DFT results

1. KBaAl₂Si₂ [P3̄m1]: DFT (r2SCAN) formation enthalpy -0.28 eV per atom